Simulation summary

formula	system	method	remark	log10 of the reaction rate per free site (s⁻¹) from the gas phase at 1 Torr and 100 °C	log10 of the reaction rate per free site (s⁻¹) from the gas phase at 1 Torr and 200 °C	log10 of the reaction rate per free site (s⁻¹) from the gas phase at 1 Torr and 300 °C	log10 of the reaction rate per free site (s⁻¹) from the gas phase at 1 Torr and 400 °C	log10(k/s⁻¹) from the adsorbed state at 100 °C	log10(k/s⁻¹) from the adsorbed state at 200 °C
(101) surface of α-cristobalite SiO2 with 4.9 Q³ silanols per nm²	reaction O-SiMe2Cl* + NH3 → O-SiMe2(NH2)* + HCl (co-reactant's ligand exchange; following O-H* + SiMe2Cl2 → O-SiMe2Cl* + HCl; the grafted Si is bonded to one O of the surface), calculated in a cell of 1.63 square nanometers	transition-state theory on HSE06-D3(BJ)//r2SCAN+rVV10 with a CCSD(T) cluster correction	r2SCAN+rVV10 missed its lab check on barriers; a higher saddle may lie on the way; the products lie above the transition state	-3.4	-2.5	-1.9	-1.4	-1.0	1.6